Calculated properties

## gaseous Mo(SiMe3)F5, name: pentafluoro(trimethylsilyl)molybdenum
ωB97X-D3(BJ) results
remark: the neutral has a lower form
Hirshfeld partial charge on molybdenum: 0.92 e
Hirshfeld charge on the trimethylsilyl ligand: 0.21 e
minimum Hirshfeld charge on a single F atom: -0.24 e
highest Hirshfeld charge on any F atom: -0.20 e

## InGaZnO4 (space group P2/m), W–Zn complex (W_In–Zn_Ga), Ga/Zn row ordering, q = +2, In site with 6 In–O bonds of 2.15–2.21 Å
r²SCAN results
remark: such values missed their lab check
initial-state O 1s core-level binding energy shift relative to the pristine crystal for an atom 0.8 Å from the defect center: 1.50 eV
initial-state O 1s core-level binding energy shift relative to the pristine crystal for an atom 2.1 Å from the defect center: 0.14 eV
initial-state O 1s core-level binding energy shift relative to the pristine crystal for an atom 2.3 Å from the defect center: 1.32 eV
initial-state O 1s core-level binding energy shift relative to the pristine crystal for an atom 2.4 Å from the defect center: 1.17 eV
initial-state O 1s core-level binding energy shift relative to the pristine crystal for an atom 3.0 Å from the defect center: 1.46 eV
O 1s BE shift vs. the defect-free crystal in the initial-state approximation (single atom 3.1 Å from the defect centre, 3rd highest in value of 3 environments at this distance): -0.02 eV

## Ru(0001) + 4.0 Br nm⁻² (terrace), etch step *RuBr + *Br → RuBr2(g) (the Ru is an adatom, and takes Br from the terrace), in-plane supercell area: 1.01 nm2
r²SCAN+rVV10 results
remark: not checked against measurements; a higher saddle may lie on the way; the open-shell product is less sure
overall barrier height with desorption, max(Ej − Ei) for state j after state i: 5.16 eV

## substitutional N at a lattice site 2.0 Å below the ferromagnetic Ni(111) surface, structural relaxation displaces nitrogen from the site
r²SCAN+rVV10 on rescaled rev-vdW-DF2 geometries results
remark: the same calculation in rev-vdW-DF2 missed its lab check on pure metals
formation energy of substitutional N on the Ni site relative to NH3(g) − 3/2 H2(g) and ferromagnetic Ni(s): 2.48 eV
E_seg (vs. equivalent site 4.0 Å deep, negative when this site is preferred): -0.55 eV

## dehydrated a-SiO2 (strained, exposed Si sites, 1.4 free OH nm⁻²), N atom (bonded to 2 C, and to Si of the surface) of intact adsorbed 1,2,4-triazole, adsorbed at a surface density of 0.69 × 10¹⁴ per cm²
HSE06 ΔSCF on r²SCAN+rVV10 geometries results
remark: its lab check passed, but had no case like this; one small patch, and a learned potential made the glass; the surface is metastable, as it has a lower form
N 1s BE (vs. E_vac of the adsorbate-free surface, one-point calibration to experiment): 407.43 eV

## amorphous oxide with a metal composition of In:Ga:Zn = 2:2:1, Ga atom (bonded to 5 O; 3.75 Å from the defect) at interstitial H (charge -1; as a hydroxyl; nearest metals In at 2.5 Å, Zn at 2.5 Å, In at 2.9 Å, Zn at 3.0 Å and In at 3.2 Å)
HSE06 on r²SCAN geometries results
remark: such values missed their lab check; a learned potential made the glass; metals trap two of the electrons, and in HSE06 such forms are almost never as stable as charge +1; includes a lasting rearrangement of the glass
C_Q(⁷¹Ga): 12.7 MHz

## rutile MgF2 (space group P42/mnm), Ta on Mg's site
DD-RSH-CAM results
remark: spin-orbit coupling matters here, and is left out; less sure for a partly filled d or f shell; the host's gap may be too wide
acceptor ionization energy (-1/0): 13.69 eV
E_CBM - E(-1/0): 0.51 eV

## complex-formation step [Mn(HO2)(H2O)5]⁺ + HO2⁻ → [Mn(HO2)2(H2O)4] + H2O in aqueous medium, ligand, in any protonation state: peroxide
ωB97M-V/SMD//B3LYP-D4 with 12 explicit outer waters results
remark: this method missed its lab check; the method's mean absolute error on like measurements is 1.8 log units
log₁₀ K_bind (25 °C): 0.1
standard reaction Gibbs energy at 25 °C: -0.7 kJ/mol

## WSi2 (space group I4/mmm), free-standing 0.39 nm thick (001) film, 3-atomic-layer slab, Si-terminated on both sides, unrelaxed spacing of 1.29 Å to the subsurface W layer
PBEsol + non-self-consistent spin-orbit coupling on rescaled r²SCAN geometries results
remark: a lower magnetic state may have been missed
density of states at the Fermi level: 1.18 states/(eV atom)

## one fluorine atom per cell adsorbed on Os2Al3-type Ru2Al3(110), surface area per cell: 155 Å²
PBEsol + Boltzmann transport results
remark: the same calculation in r2SCAN missed its lab check on pure metals
degree of diffuse electron scattering, 1 - p (0 when purely specular): 0.529
(ρ_film − ρ0)·t/2 for a thick film with two identical surfaces, averaged over current directions: 26.20 μΩ cm nm
dρ/d(1/t) per surface in the thick-film limit, J ∥ [1-10]: 20.08 μΩ cm nm
dρ/d(1/t) per surface in the thick-film limit, J ∥ [001]: 32.36 μΩ cm nm
diffuse electron scattering cross section per defect: 21.3 Å²
defect contribution to resistivity times film thickness, relative to the clean surface and normalized to 1 defect/nm²: 10.53 μΩ cm nm

## an O vacancy in amorphous Ga-Zn oxide (Ga:Zn = 1:5), 150-atom sample no. 2
HISS + transition-state theory with r²SCAN prefactors results
remark: a learned potential made the glass; not checked against measurements
common logarithm of the defect's effective diffusion coefficient in cm² s⁻¹, 100 °C, EF = EC, trapping at charge 0 included: -40.3
common logarithm of the defect's effective diffusion coefficient in cm² s⁻¹, 200 °C, EF = EC, trapping at charge 0 included: -32.0
common logarithm of the defect's effective diffusion coefficient in cm² s⁻¹, 300 °C, EF = EC, trapping at charge 0 included: -26.6
common logarithm of the defect's effective diffusion coefficient in cm² s⁻¹, 400 °C, EF = EC, trapping at charge 0 included: -22.7

## β-Ga2O3 (space group C2/m), interstitial N, net spin 1 μB at charge +2 and 2 μB at charge +1, in a metastable form at charge +2
DD-r²SCAN results
remark: the host also self-traps holes; such barriers missed their lab check, and real ones can be far lower
Marcus barrier height for hole trapping at the defect with charge +1: 0.00 eV

## amorphous oxide with a metal composition of In:Ga:Zn = 1:1:4, Zn atom (bonded to 4 O; 3.45 Å from the defect) at an O vacancy holding one H (charge -1; as H on metal; the missing O was bonded to 1 Ga and 3 Zn; nearest metals Ga at 1.7 Å, Zn at 2.0 Å, Zn at 2.5 Å, Zn at 2.6 Å and Zn at 3.3 Å)
r²SCAN results
remark: such values missed their lab check; a learned potential made the glass; it may ionize in a larger cell; metals trap two of the electrons, and in HSE06 such forms are almost never as stable as charge +1; includes a lasting rearrangement of the glass
⁶⁷Zn quadrupole coupling constant (C_Q): 18.6 MHz
asymmetry ηQ of the quadrupole coupling tensor: 0.40

## V_O near the a-SiO2/a-InGaZnO4 interface, model 2, 6.4 Å into the amorphous InGaZnO4 from interface 2, total charge 0, reaction: the O vacancy + H2 → 2 H on its cations
HISS results
remark: one path at one site in one model; an end point may not be fully relaxed; more than one step, with one saddle converged; not checked against measurements
backward barrier: 1.17 eV

## free-standing ZrO2 slab (parent phase: polar orthorhombic Pca21, orientation: (011), cation layers: 8), polar axis [001], coverage of 4 H2O per 38 Å² on each face, with 1 H⁺ per 38 Å² shifted from the positive face to the negative face
LDA on r²SCAN+rVV10 geometries results
remark: not checked against measurements; some molecules are loosely bound and turn easily; sensitive to the arrangement of H
vacuum level offset ΔE_vac (positive polar face minus negative polar face): 0.85 eV

## WC (space group P-6m2), free-standing 0.43 nm diameter [2-1-10] nanowire, 4 atoms per repeat, as W2C2, 300 K, current along the wire
PBEsol on rescaled r²SCAN geometries results
remark: not checked against measurements; partly reconstructed from the ideal cut
ballistic conductance for a Fermi level shift of -0.2 eV: 2.09 G₀
ballistic conductance for a Fermi level shift of -0.1 eV: 2.86 G₀
ballistic conductance for a Fermi level shift of +0.1 eV: 3.00 G₀
ballistic conductance for a Fermi level shift of +0.2 eV: 2.98 G₀

## clean NiAl(110) slab, surface Al atom (bonded to 6 Ni and 4 Al, and to Cl of the adsorbate; 0.1 Å above the adsorbate-free surface's top heavy atom; one of 3 alike) beside reacted GeCl4 (split into Cl3Ge (on Al and Ni) and Cl (on Al and Ni)), adsorbed at a surface density of 1.08 × 10¹⁴ per cm²
r²SCAN ΔSCF on r²SCAN+rVV10 geometries results
remark: its lab check passed, but had no case like this; its calibration, in a metal, may not carry over; other products may be lower
BE(Al 2p3/2) relative to the Fermi edge with single-line experimental calibration: 72.82 eV

## bare Si(001) slab with the (2×1) reconstruction, band of the antisymmetric deformation of SiH3 bonded to Sn (2 modes per cell) at the reacting site after the step SiH4(g) → SiH3* + H* (at the two atoms of one dimer (bare Si and bare Sn)), slab model with a cell area of 2.4 nm²
rev-vdW-DF2 results
remark: not checked against measurements; the product may have lower forms
IR band intensity per simulation cell (electric field along the surface normal): 7.8 km/mol

## amorphous In-Ga-Zn oxide (In:Ga:Zn = 3:1:2), Zn atom (bonded to 4 O at 1.95 to 2.08 Å), defect-free, quenched sample 7
HSE06 on r²SCAN geometries results
remark: such values missed their lab check; a learned potential made the glass; the sign means little, as η is near 1
⁶⁷Zn quadrupole coupling constant (C_Q): -12.5 MHz

## 4H-SiC (space group P63mc), As–vacancy complex (As_Si–V_Si), 4H polytype, charge -2, spin 1/2, on the quasi-cubic site of Si and the quasi-cubic site of Si, about C1 symmetry, nucleus: Si with 4 C at 1.84 to 1.90 Å, 1.84 Å from the atom with the most spin
DD-PBE0 on HSE06 geometries results
atomic spin population (Voronoi partitioning): 0.014 electrons

## 3C-SiC (F-43m) with In on 6.25% of the Si sites (3.0×10²¹ cm⁻³), periodic array of neutral dopants, at the undoped r2SCAN lattice, no spin-orbit coupling
TASK on r²SCAN geometries results
remark: not checked against measurements
EV − EF (undoped host with the same number of holes in jellium): 0.273 eV

## Mg–Cu pair (neutral atoms, isolated), lowest-energy spin-unrestricted solution found
scalar-relativistic r²SCAN results
⟨S**2⟩ at r = 1 Å: 0.98
⟨S**2⟩ at r = 1.1 Å: 0.77
⟨S**2⟩ at r = 1.2 Å: 0.77
⟨S**2⟩ at r = 1.3 Å: 0.77
⟨S**2⟩ at r = 1.4 Å: 0.77
⟨S**2⟩ at r = 1.5 Å: 0.77

## the reaction MoBr4* → MoBr3* + Br* on Mo(110) precovered with 5.3 I per nm², 1.12 nm² cell
optB88-vdW//rev-vdW-DF2 results
remark: the same calculation in rev-vdW-DF2 missed its lab check on clean surfaces' barriers; the barrier may be too high, as the path starts above the reactants' lowest state; the layer rearranges into a higher form than its reference, and a lower one may exist; the barrier may be too low, as DFT didn't follow the whole path; the clean surface's value is doubtful
transition-state energy relative to that on the clean surface, both referenced to the gas phase: 4.45 eV

## amorphous Ta2O5 with 4.7 OH per 100 Å² of surface, reaction MoCl5 → MoCl4* + Cl* at a full inhibitor layer of ethanol (bound by EtOH + OH* → C2H5O* + H2O; 4.7 per nm²), 10 Pa gas pressure, 1.27 nm² cell
transition-state theory on rev-vdW-DF2//r²SCAN+rVV10 results
remark: not checked against measurements; an unconfirmed saddle; in the adsorbed product the ligand only bridges to the surface; one patch of a glass that a learned potential made; the product can fall back, so it assumes a further step that takes 1 s; the slab has a lower form; with estimated vibrations
log10 of the net rate per site in s⁻¹ at 250 °C, for this reaction in the absence of competing ones: -14.6
log10 of the net rate per site in s⁻¹ at 400 °C, for this reaction in the absence of competing ones: -14.3
log10 of the net rate per site in s⁻¹ at 550 °C, for this reaction in the absence of competing ones: -14.1

## the gas-phase dissociative ionization e⁻ + MoCl4(NCMe)2 → MoCl4(NCMe)⁺ + MeCN + 2 e⁻, NCMe: acetonitrile
PBE0-D3(BJ)//ωB97X-D3(BJ) results
remark: not checked against measurements
0 K thermochemical threshold energy: 8.59 eV

## isolated system of two neutral molybdenum atoms, lowest-energy spin-unrestricted solution found
scalar-relativistic MP2 results
remark: unlike r2SCAN's
net number of unpaired spins at a separation of 0.45 Å: 0.00
net number of unpaired spins at a separation of 0.5 Å: 0.00
net number of unpaired spins at a separation of 0.6 Å: 0.00
net number of unpaired spins at a separation of 0.7 Å: 0.00
net number of unpaired spins at a separation of 2 Å: 2

## Cu substituting for Si at the coincidence interface of tetragonal MoSi2(110) with Ti-terminated TiN(111), interfacial solute density of one atom per 0.71 nm², 4:9 surface cells in coincidence at 0.1°, TiN side strained by 0.9% and 0.6%
r²SCAN results
remark: not checked against measurements; an idealized interface, with no sites tried inside the TiN; the conductor would break within itself first
energy change on moving a substitutional solute atom from bulk MoSi2 to the TiN fracture surface: -0.31 eV

## adlayer of NH2 on the Si-terminated (011) surface of MnP-type RhSi (lattice parameters b < a < c), periodic surface cell of 1.58 square nanometres
optB88-vdW//rev-vdW-DF2 results
remark: not checked against measurements; the surface itself rearranges
mean reaction energy per adsorbate for forming the adlayer from NH3(g) and H2(g), at 7.6 nm⁻²: -0.63 eV
mean reaction energy per adsorbate for forming the adlayer from NH3(g) and H2(g), at 10.1 nm⁻²: -0.43 eV
mean reaction energy per adsorbate for forming the adlayer from NH3(g) and H2(g), at 12.6 nm⁻²: -0.28 eV
mean reaction energy per adsorbate for forming the adlayer from NH3(g) and H2(g), at 13.3 nm⁻²: -0.24 eV

## free-standing HfO2 slab (parent phase: polar orthorhombic Pca21, orientation: (010), cation layers: 3), polar axis: c, adsorbates: none
one-shot HSE06 on r²SCAN+rVV10 orbitals and geometries results
remark: not checked against measurements; it may have no barrier to the lower form; only metastable; the k-mesh can miss a band edge
higher of the two faces' vacuum levels minus the valence band edge energy: 8.17 eV
ionisation potential referenced to the lower of the two faces' vacuum levels: 7.95 eV
depth of the conduction band minimum below the higher of the two surface vacuum levels: 3.34 eV
depth of the conduction band minimum below the lower of the two surface vacuum levels: 3.12 eV
calculated E_gap (counting any surface states): 4.83 eV

## Si0.5Ge0.5(100)-(2×1) with one H per dimer atom, after F substitution of 6.5 H per nm², in-plane supercell area: 1.23 nm2
r²SCAN+rVV10 results
remark: a rebuilt layer, which a real surface needn't reach; one random arrangement of the alloy
mean net atomic charge (Bader) before modification, surface Si that gains 1 added F neighbors: 0.60 e
Q_Bader (mean, after modification) of surface Si bonded to 1 added F: 0.97 e
average length of intact back bonds to Ge and Si before modification, for surface Si that bonds to 1 added F: 2.387 angstrom
mean back-bond length after the modification step for surface silicon bearing 1 added F (intact bonds to germanium and silicon only): 2.385 angstrom

## the gas-phase dissociative electron attachment e⁻ + Ta(CF3)Cl4 → Ta(CF3)Cl3⁻ + Cl
PBE0-D3(BJ)//ωB97X-D3(BJ) results
remark: not checked against measurements
0 K thermochemical threshold energy: 1.50 eV

## bare (100) facet of NiO, reaction Ni* + 2 Hacac(g) → Ni vacancy holding 2 H + Ni(acac)2(g) at a top Ni atom (originally bonded to 5 O), in-plane supercell area: 1.38 nm2
ωB97M-V//r²SCAN+rVV10 results
remark: r2SCAN+rVV10 missed its lab check on which materials etch; another spin state is close in energy
overall reaction energy per atom removed: 0.33 eV